Simulation summary

AgAu₃Hg₄S₄ (space group P-1) by r2SCAN meta-GGA (remark: doubtful: the cell and its end members may not have kept one structure) => ΔH_mix relative to AuHgS (C2/m) and AgHgS (C2/m) -0.231 meV per atom